Simulation summary

- SiH3 on Si-terminated IrSi(011) (cell axes b < a < c) pre-covered with 5.1 F/nm², 1.57 nm² cell: rev-vdW-DF2 q_Bader(ads) 0.71 e, change in work function due to adsorption -0.22 eV, highest harmonic wavenumber of the adsorbate 2194 cm-1